Calculated properties

## monoclinic AgGa3Sn (P21/m, #11)
r2SCAN results
width of hyperbolic range: 0.00 eV
mean interband ε2 from 800 to 2500 nm: 70

## rhombohedral Al10Sr7 (R-3m, #166)
r2SCAN results
width of hyperbolic range: 0.00 eV
mean interband ε2 from 800 to 2500 nm: 34

## tetragonal AuCa2Ga3Zn4 (P-4m2, #115)
r2SCAN results
width of hyperbolic range: 0.00 eV
mean interband ε2 from 800 to 2500 nm: 32

## orthorhombic AlAuMg (Pnma, #62)
r2SCAN results
width of hyperbolic range: 0.00 eV
mean interband ε2 from 800 to 2500 nm: 53

## La2Au3Ga4Ge (P-4m2)
r2SCAN results
width of hyperbolic range: 0.00 eV
mean interband ε2 from 800 to 2500 nm: 37

## monoclinic AuIn2La8 (C2/m, #12)
r2SCAN results
width of hyperbolic range: 0.00 eV
mean interband ε2 from 800 to 2500 nm: 48

## rhombohedral Li3Ni3Sn2 (R3m, #160)
r2SCAN results
width of hyperbolic range: 0.00 eV
mean interband ε2 from 800 to 2500 nm: 41

## Ti6MnAs2 (P-62m)
r2SCAN results
width of hyperbolic range: 0.00 eV
mean interband ε2 from 800 to 2500 nm: 44

## tetragonal AlMgSc2 (P4/mmm, #123)
r2SCAN results
width of hyperbolic range: 0.00 eV
mean interband ε2 from 800 to 2500 nm: 39

## tetragonal Al2InMg (P4mm, #99)
r2SCAN results
width of hyperbolic range: 0.00 eV
mean interband ε2 from 800 to 2500 nm: 52

## hexagonal Ga3La2Mg6 (P-62m, #189)
r2SCAN results
width of hyperbolic range: 0.00 eV
mean interband ε2 from 800 to 2500 nm: 36

## tetragonal Ga2In2Sr (I4/mmm, #139)
r2SCAN results
width of hyperbolic range: 0.30 eV
mean interband ε2 from 800 to 2500 nm: 28

## orthorhombic AlCa (Cmcm, #63)
r2SCAN results
width of hyperbolic range: 0.49 eV
mean interband ε2 from 800 to 2500 nm: 21

## orthorhombic Pt3Zn5 (Cmmm, #65)
r2SCAN results
width of hyperbolic range: 0.00 eV
mean interband ε2 from 800 to 2500 nm: 35

## tetragonal CaInSb (I4/mmm, #139)
r²SCAN+rVV10 results
width of hyperbolic range: 0.00 eV
mean interband ε2 from 800 to 2500 nm: 28

## rhombohedral PdY3Zn8 (R3m, #160)
r2SCAN results
width of hyperbolic range: 0.00 eV
mean interband ε2 from 800 to 2500 nm: 47

## monoclinic AlLa2Zn2 (C2/m, #12)
r2SCAN results
width of hyperbolic range: 0.00 eV
mean interband ε2 from 800 to 2500 nm: 44

## monoclinic CaN6Sc2Zr3 (C2/m, #12)
r2SCAN results
width of hyperbolic range: 0.00 eV
mean interband ε2 from 800 to 2500 nm: 3.4

## Ni2In2Ga (Immm)
r2SCAN results
width of hyperbolic range: 0.00 eV
mean interband ε2 from 800 to 2500 nm: 16

## ZrPd5In4 (P4/mmm)
r2SCAN results
width of hyperbolic range: 0.00 eV
mean interband ε2 from 800 to 2500 nm: 35

## Sr2RhIr3Si4 (P-4m2)
r2SCAN results
width of hyperbolic range: 0.00 eV
mean interband ε2 from 800 to 2500 nm: 41

## Ca2La2Rh (P4/mmm)
r2SCAN results
width of hyperbolic range: 0.00 eV
mean interband ε2 from 800 to 2500 nm: 31

## HfZrPd (I4mm)
r2SCAN results
width of hyperbolic range: 0.00 eV
mean interband ε2 from 800 to 2500 nm: 31

## orthorhombic Ag3STe2 (Cmcm, #63)
r²SCAN+rVV10 results
width of hyperbolic range: 0.55 eV
mean interband ε2 from 800 to 2500 nm: 8.7

## tetragonal GeInPt2Sr (P4/nmm, #129)
r2SCAN results
width of hyperbolic range: 0.00 eV
mean interband ε2 from 800 to 2500 nm: 33

## orthorhombic Ba2Mg5Zn5 (Pmmm, #47)
r2SCAN results
width of hyperbolic range: 0.00 eV
mean interband ε2 from 800 to 2500 nm: 41

## orthorhombic Ag2Ca3Zn9 (Immm, #71)
r2SCAN results
width of hyperbolic range: 0.00 eV
mean interband ε2 from 800 to 2500 nm: 48

## Sr2Pt4Zn3Ga (P-4m2)
r2SCAN results
width of hyperbolic range: 0.00 eV
mean interband ε2 from 800 to 2500 nm: 37

## orthorhombic Ca2Mg5Zn4 (Immm, #71)
r2SCAN results
width of hyperbolic range: 0.00 eV
mean interband ε2 from 800 to 2500 nm: 63

## Ca2Ni4SbAs3 (P-4m2)
r2SCAN results
width of hyperbolic range: 0.00 eV
mean interband ε2 from 800 to 2500 nm: 30

## tetragonal Ca2Na2O10Ta3 (I4/mmm, #139)
r2SCAN results
width of hyperbolic range: 1.24 eV
mean interband ε2 from 800 to 2500 nm: 1.1

## tetragonal InLa2Sn9 (P4/mmm, #123)
r2SCAN results
width of hyperbolic range: 0.00 eV
mean interband ε2 from 800 to 2500 nm: 103